Crystal & Space group & Functional & Electronic DOS in a window of about ±0.4 eV centered on the Fermi energy [states/eV per atom] \\
\hline
Y$_2$HfZrRh$_{12}$ & I4/mmm & DFT-PBEsol & 0.942 \\